DFT results

- trigonal ordered Si$_{0.5}$Ge$_{0.5}$ in P$\bar{3}$m1: PET-MAD-S 1.6 (machine-learned potential) volume per atom 21.4 Å³ per atom